crystal & system & method & remark & ε(+3/+2) − E$_{VBM}$ (orthorhombic Hf$_{0.5}$Zr$_{0.5}$O$_{2}$) [eV] \\
\hline
an O vacancy with added N near the interface of orthorhombic Hf0.5Zr0.5O2(100) on amorphous SiO2 & 0.7 Å into the orthorhombic Hf0.5Zr0.5O2 from interface 1 & HISS & one site in one model; a metastable level in HSE06; the defect moves or rebonds away from this site; includes a wider rearrangement of the stack; the same calculation in HSE06 missed its lab check & 3.00 \\